DFT results

Compound	Symmetry	Theory	Energy of mixing ΔE_mix (reference states: Cd₄HgSeTe₄ and Zn₄HgSeTe₄, both in space group R3m) [meV/atom]
ordered Zn₀.₆Cd₀.₂Hg₀.₂Se₀.₂Te₀.₈	Pm	PBEsol	11.82